First-principles data

[derived from HSE06, and from the study of doping limits (r2SCAN+rVV10, against HSE06's band edges)] Li4ZnGe2Te3S4 (space group Cc): energy difference between the n-type and p-type doping limits = 0.74 eV
[derived from HSE06, and from the study of doping limits (r2SCAN, against HSE06's band edges)] sodium antimonite (space group #15): energy difference between the n-type and p-type doping limits = 1.23 eV
[derived from HSE06, and from the study of doping limits (r2SCAN+rVV10, against HSE06's band edges)] Zn2InAl3Se8 (space group #81): energy difference between the n-type and p-type doping limits = 1.28 eV
[derived from HSE06, and from the study of doping limits (r2SCAN, against HSE06's band edges)] Si16BC14N (space group #121): energy difference between the n-type and p-type doping limits = -0.64 eV
[derived from HSE06, and from the study of doping limits (r2SCAN, against HSE06's band edges)] Zn6PtO8 (space group #12): energy difference between the n-type and p-type doping limits = 1.94 eV
[derived from HSE06, and from the study of doping limits (r2SCAN, against HSE06's band edges)] strontium nitride fluoride (space group #166): energy difference between the n-type and p-type doping limits = 1.10 eV
[derived from HSE06, and from the study of doping limits (r2SCAN, against HSE06's band edges)] beryllium diphosphide (space group #15): energy difference between the n-type and p-type doping limits = 3.13 eV
[derived from HSE06, and from the study of doping limits (r2SCAN+rVV10, against HSE06's band edges)] Na4P2Se6 (space group #14): energy difference between the n-type and p-type doping limits = 1.01 eV
[derived from HSE06, and from the study of doping limits (r2SCAN, against HSE06's band edges)] Ag3Zn2TaO6 (space group C2/m): energy difference between the n-type and p-type doping limits = 0.98 eV
[derived from HSE06, and from the study of doping limits (r2SCAN+rVV10, against HSE06's band edges)] IrAsTe (space group #198): energy difference between the n-type and p-type doping limits = 1.19 eV